{"formula": "LaSe", "sg": "No. 225", "xc": "a learned potential, quasi-harmonic to first order, on a structure that the potential relaxed and DFT didn't", "MLIP-predicted CLTE at T = 300 K, averaged over the three axes [ppm/K]": 10.4, "average coefficient of linear thermal expansion between 300 and 1000 K from a machine-learned interatomic potential [ppm/K]": 10.6, "MLIP-predicted mode-averaged Gruneisen parameter at T = 300 K": 1.73, "(∂P/∂T)_V at 300 K from a machine-learned interatomic potential [MPa/K]": 2.50, "a-axis CTE at 300 K (MLIP) [ppm/K]": 10.4, "linear thermal expansivity parallel to b at T = 300 K (machine-learned force field) [ppm/K]": 10.4}
{"formula": "ordered Sb2Se0.75S2.25", "sg": "No. 2", "xc": "r²SCAN+rVV10", "crystallographic density Dx [g/cc]": 4.91, "formation energy with respect to competing phases [meV/atom]": 4, "cohesion energy [eV/atom]": 3.22}
{"formula": "Ba4IrO6", "sg": "R-3c", "xc": "r²SCAN with the gap of HSE06, with independent particles", "248 nm k value of the film": 0.22, "film n at 248 nm": 2.30}
{"formula": "FeSbO4", "sg": "No. 65", "xc": "r²SCAN+U, quasi-harmonic to first order", "average linear thermal expansion coefficient at 300 K (r2SCAN+U) [ppm/K]": 4.9, "linear expansion coefficient α averaged over 300–1000 K using r2SCAN with a Hubbard U correction [ppm/K]": 6.4, "mode-averaged Gruneisen parameter ⟨γ⟩ at T = 300 K calculated with r²SCAN+U": 1.03, "αK_T at 300 K from r²SCAN+U [MPa/K]": 2.80, "αa(300 K) from r2SCAN+U [ppm/K]": 7.6, "αb at 300 K from r2SCAN+U [ppm/K]": 2.9}
{"formula": "Cr2CaO7", "sg": "No. 4", "xc": "DD-r²SCANH", "difference between the lowest direct and fundamental band gaps (E_dir − Eg) in DD-r2SCANH [eV]": 0.01}
{"formula": "Cu2RbI2Br", "sg": "No. 44", "xc": "DD-r²SCANH with spin-orbit coupling", "difference between the lowest direct and fundamental band gaps (E_dir − Eg) in DD-r2SCANH [eV]": 0.00}
{"formula": "Ti3ZnBi2Sr2O12", "sg": "No. 35", "xc": "r²SCAN, at 0 K, by one route", "Ps [μC/cm²]": 125.5}
{"formula": "GaO", "sg": "No. 44", "xc": "r2SCAN meta-GGA", "K0 [GPa]": 77}